formula & space group & method & quadrupole coupling size (Ir) [MHz] & highest NQR line (Ir) [MHz] \\
\hline
Sc2MgIr4Ga & P4/mmm & r²SCAN & 51.1 & 26.6 \\